DFT results

## cleavage of the Hf-N bond by aqueous F⁻ in the Hf(OH)₃-NHHf(OH)₃ cluster model of an oxidized Hf nitride surface, with 3 extra explicit water molecules and 1 M etchant, route where the new group first attaches to the metal
ωB97M-V/SMD//B3LYP-D4 results
remark: this method missed its lab check; the metal has fewer neighbors than in many solids, so may react far more easily than its film; the metal may hold too few waters; ωB97M-V's barriers on metals are below measured ones; forms with a further bridge, which can be much lower, were left out
Gibbs energy barrier at 25 °C (largest rise from the reactants or any minimum reached first): 87.0 kJ/mol
log10 of the Eyring rate per bond in s⁻¹ (25 °C, 1 mol/L of etchant): -2.4

## Si–H bond oxidation by peracetic acid (PAA) in water for the SiH₂(GeH₃)-H cluster model of SiGe, +3 explicit H2O, 1 M etchant, 1-step oxidation, alternative to the lowest route found
PBE0-D3(BJ)/SMD//B3LYP-D4 results
remark: this method missed its lab check
Gibbs energy barrier at 25 °C (largest rise from the reactants or any minimum reached first): 117.6 kJ/mol

## aqueous cleavage of the Si-O bond of Si(CH2Cl)(OH)2-OSiH3 (a cluster model of a low-k film or a silane's monolayer) by water (helped by H3PO4), 3 extra explicit H2O, [etchant] = 1 M, associative pathway
ωB97M-V/C-PCM//B3LYP-D4 results
remark: this method missed its lab check
Gibbs energy barrier at 25 °C (largest rise from the reactants or any minimum reached first): 95.0 kJ/mol
log10 of the Eyring rate per bond in s⁻¹ (25 °C, 1 mol/L of etchant): -3.9

## aqueous cleavage of the Sn-O bond of Sn(OH)3-OIn(OH)2(H2O) (a cluster model of an oxide of In, Ga, Zn or Sn, such as IGZO or ITO) by F⁻, with 3 extra explicit water molecules and 1 M etchant, route where the new group first attaches to the metal
ωB97M-V/C-PCM//B3LYP-D4 results
remark: this method missed its lab check; the metal has fewer neighbors than in many solids, so may react far more easily than its film; the metal may hold too few waters; ωB97M-V's barriers on metals are below measured ones; forms with a further bridge, which can be much lower, were left out
Gibbs energy barrier at 25 °C (largest rise from the reactants or any minimum reached first): 46.5 kJ/mol
log10 of the Eyring rate per bond in s⁻¹ (25 °C, 1 mol/L of etchant): 4.7

## the aqueous cleavage of the Ti-N bond of Ti(OOH)(OH)2-NHTi(OH)3 (a cluster model of titanium nitride in peroxide) by water, 3 further explicit waters, in pure water, hydrolysis
ωB97M-V/SMD//B3LYP-D4 results
remark: this method missed its lab check; the metal has fewer neighbors than in many solids, so may react far more easily than its film; the metal may hold too few waters; ωB97M-V's barriers on metals are below measured ones; forms with a further bridge, which can be much lower, were left out
Gibbs energy barrier at 25 °C (largest rise from the reactants or any minimum reached first): 23.2 kJ/mol
log10 of the Eyring rate per bond in s⁻¹ (25 °C, in pure water): 8.7

## the aqueous cleavage of the Ga-As bond of GaCl2(H2O)-AsH2 (a cluster model of GaAs) by OH⁻, 3 further explicit waters, etchant at 1 mol/L, an alternative to the lowest path found, hydrolysis
PBE0-D3(BJ)/SMD//B3LYP-D4 results
remark: this method missed its lab check; the metal has fewer neighbors than in many solids, so may react far more easily than its film; the metal may hold too few waters; ωB97M-V's barriers on metals are below measured ones
Gibbs energy barrier at 25 °C (largest rise from the reactants or any minimum reached first): 133.4 kJ/mol

## acidic B–O hydrolysis by H₃O⁺(aq) in borosilicate glass modeled as the B(OH)₂–OSi(OH)₃ cluster, no further explicit waters, etchant at 1 mol/L, associative path
ωB97M-V/SMD//B3LYP-D4 results
remark: this method missed its lab check; with so few waters the separated reactants lie too high, so the etchant seems too reactive
Gibbs energy barrier at 25 °C (largest rise from the reactants or any minimum reached first): 76.5 kJ/mol
log10 of the Eyring rate per bond in s⁻¹ (25 °C, 1 mol/L of etchant): -0.6
log10 of the second-order Eyring rate constant per bond in L mol⁻¹ s⁻¹ (25 °C, dilute limit): 0.9

## aqueous cleavage of the Si-O bond of Si(OSi(OH)3)2(OH)-OSi(OH)3 (a cluster model of SiO2) by acid hydrolysis with H3O⁺, adduct-free direct alternative to the lowest reaction path identified, at 1 M etchant with 3 more explicit waters
PBE0-D3(BJ)/SMD//B3LYP-D4 results
remark: this method missed its lab check; probably too high, as the hydronium must stay beside the bond
Gibbs energy barrier at 25 °C (largest rise from the reactants or any minimum reached first): 101.2 kJ/mol

## the aqueous cleavage of the Si-O bond of SiF3-OSi(OH)3 (a cluster model of SiO2) by NH3, 3 further explicit waters, etchant at 1 mol/L, associative path
PBE0-D3(BJ)/SMD//B3LYP-D4 results
remark: this method missed its lab check
Gibbs energy barrier at 25 °C (largest rise from the reactants or any minimum reached first, even off the path): 72.9 kJ/mol
log10 of the Eyring rate per bond in s⁻¹ (25 °C, 1 mol/L of etchant): 0.0

## the aqueous cleavage of the Si-O bond of Si(CH=CH2)(OH)2-OSiH3 (a cluster model of a low-k film or a silane's monolayer) by acid hydrolysis with H3O⁺, 3 further explicit waters, etchant at 1 mol/L, an alternative to the lowest path found, direct path with no adduct
PBE0-D3(BJ)/SMD//B3LYP-D4 results
remark: this method missed its lab check; probably too high, as the hydronium must stay beside the bond
Gibbs energy barrier at 25 °C (largest rise from the reactants or any minimum reached first): 101.0 kJ/mol

## the aqueous cleavage of the Si-H bond of Si(SiH3)3-H (a cluster model of silicon) by water (helped by NH3), 3 further explicit waters, etchant at 1 mol/L, associative path
ωB97M-V/SMD//B3LYP-D4 results
remark: this method missed its lab check
Gibbs energy barrier at 25 °C (largest rise from the reactants or any minimum reached first): 108.9 kJ/mol
log10 of the Eyring rate per bond in s⁻¹ (25 °C, 1 mol/L of etchant): -6.3
log10 of the second-order Eyring rate constant per bond in L mol⁻¹ s⁻¹ (25 °C, dilute limit): -6.3

## the aqueous cleavage of the Si-N bond of Si(NH2)2-NH in the ring Si(NH2)2NH(SiH2NH)2 (a cluster model of silicon nitride) by H3PO4, 3 further explicit waters, etchant at 1 mol/L, associative path
ωB97M-V/C-PCM//B3LYP-D4 results
remark: this method missed its lab check; ωB97M-V's Si-N barriers are far below those from measured etch rates
Gibbs energy barrier at 25 °C (largest rise from the reactants or any minimum reached first): 13.4 kJ/mol
log10 of the Eyring rate per bond in s⁻¹ (25 °C, 1 mol/L of etchant): 10.5

## hydrolysis of the Zr–O bond in the ZrO₂ cluster model Zr(OH)₃-OZr(OH)₃ by H2O in aqueous solution, hydrolysis pathway, in pure water, 3 extra water molecules treated explicitly
r2SCAN-D4/SMD//B3LYP-D4 results
remark: this method missed its lab check; the metal has fewer neighbors than in many solids, so may react far more easily than its film; the metal may hold too few waters; ωB97M-V's barriers on metals are below measured ones; forms with a further bridge, which can be much lower, were left out
Gibbs energy barrier at 25 °C (largest rise from the reactants or any minimum reached first): 44.9 kJ/mol
log10 of the Eyring rate per bond in s⁻¹ (25 °C, in pure water): 4.9

## phosphorus–oxygen bond rupture in a cluster model of P2O5–SiO2 glass, PO(OH)₂-OPO(OH)₂, on reaction with HF in aqueous media, 3 extra explicit H2O, [etchant] = 1 M, associative pathway
LC-ωPBE-D3(BJ)/SMD//B3LYP-D4 results
remark: this method missed its lab check
Gibbs energy barrier at 25 °C (largest rise from the reactants or any minimum reached first): 84.2 kJ/mol
log10 of the Eyring rate per bond in s⁻¹ (25 °C, 1 mol/L of etchant): -2.0

## aqueous reaction Si(NH₂)₃-N(SiH₃)₂ + HF + H₃O⁺ (Si–N cleavage, silicon nitride cluster model), 3 additional explicit water molecules, 1 M preassociated etchant, alternative associative pathway, not the lowest path found
LC-ωPBE-D3(BJ)/SMD//B3LYP-D4 results
remark: this method missed its lab check; ωB97M-V's Si-N barriers are far below those from measured etch rates
Gibbs energy barrier at 25 °C (largest rise from the reactants or any minimum reached first): 82.0 kJ/mol

## aqueous cleavage of the Si-H bond of Si(SiH3)3-H (a cluster model of silicon) by two HF, extra explicit H2O: 3, etchant: 1 mol/L, preassociated, pathway: direct, no adduct
DLPNO-CCSD(T)/CBS//B3LYP-D4 plus ωB97M-V/SMD solvation results
remark: this method missed its lab check
Gibbs energy barrier at 25 °C (largest rise from the reactants or any minimum reached first): 118.0 kJ/mol
log10 of the Eyring rate per bond in s⁻¹ (25 °C, 1 mol/L of preassociated etchant): -7.9

## aqueous oxidation of the Si-Si bond of SiH(GeH3)(SiH3)-SiH3 (a cluster model of SiGe) by HO2⁻, extra explicit H2O: 3, etchant: 1 mol/L, path: alternative to lowest found, mechanism: multistep oxidation
ωB97M-V/SMD//B3LYP-D4 results
remark: this method missed its lab check
Gibbs energy barrier at 25 °C (largest rise from the reactants or any minimum reached first): 60.9 kJ/mol

## aqueous cleavage of the Zn-O bond of Zn(OH)(H2O)2-OZn(OH)(H2O)2 (a cluster model of an oxide of In, Ga, Zn or Sn, such as IGZO or ITO) by Cl⁻, with 3 extra explicit water molecules and 1 M etchant, route where the new group first attaches to the metal
ωB97M-V/C-PCM//B3LYP-D4 results
remark: this method missed its lab check; the metal has fewer neighbors than in many solids, so may react far more easily than its film; the metal may hold too few waters; ωB97M-V's barriers on metals are below measured ones; forms with a further bridge, which can be much lower, were left out
Gibbs energy barrier at 25 °C (largest rise from the reactants or any minimum reached first): 28.2 kJ/mol
log10 of the Eyring rate per bond in s⁻¹ (25 °C, 1 mol/L of etchant): 7.9

## reaction of H₃PO₄ with YCl₂(H₂O)–OY(OH)₂(H₂O) (model compound for Y₂O₃) that cleaves the Y–O linkage in aqueous solution, with 3 extra explicit water molecules and 1 M etchant, route where the new group first attaches to the metal
PBE0-D3(BJ)/SMD//B3LYP-D4 results
remark: this method missed its lab check; the metal has fewer neighbors than in many solids, so may react far more easily than its film; the metal may hold too few waters; ωB97M-V's barriers on metals are below measured ones; forms with a further bridge, which can be much lower, were left out
Gibbs energy barrier at 25 °C (largest rise from the reactants or any minimum reached first): 41.8 kJ/mol
log10 of the Eyring rate per bond in s⁻¹ (25 °C, 1 mol/L of etchant): 5.5

## aqueous cleavage of the Si-O bond of SiF2-O in the ring SiF2O(SiH2O) (a cluster model of strained SiO2) by F⁻, 3 additional explicit H₂O, etchant at 1 mol L⁻¹, alternative pathway (associative) rather than the lowest found
r2SCAN-D4/SMD//B3LYP-D4 results
remark: this method missed its lab check; rough, as a constrained structure stands in for a saddle
Gibbs energy barrier at 25 °C (largest rise from the reactants or any minimum reached first): 41.3 kJ/mol

## hydrolysis of the Sn–O bond in the SnO₂ cluster model Sn(OH)₃-OSn(OH)₃ by H2O in aqueous solution, hydrolysis pathway, in pure water, 3 extra water molecules treated explicitly
r2SCAN-D4/SMD//B3LYP-D4 results
remark: this method missed its lab check; the metal has fewer neighbors than in many solids, so may react far more easily than its film; the metal may hold too few waters; ωB97M-V's barriers on metals are below measured ones; forms with a further bridge, which can be much lower, were left out
Gibbs energy barrier at 25 °C (largest rise from the reactants or any minimum reached first): 44.3 kJ/mol
log10 of the Eyring rate per bond in s⁻¹ (25 °C, in pure water): 5.0

## aqueous-phase breaking of the Ge-H bond of Ge(OH)₃-H by the F⁻ ion, 3 extra explicit H2O, [etchant] = 1 M, associative pathway
r2SCAN-D4/SMD//B3LYP-D4 results
remark: this method missed its lab check; ωB97M-V's barriers for Ge and SiGe are far above those from measured etch rates
Gibbs energy barrier at 25 °C (largest rise from the reactants or any minimum reached first): 124.0 kJ/mol
log10 of the Eyring rate per bond in s⁻¹ (25 °C, 1 mol/L of etchant): -8.9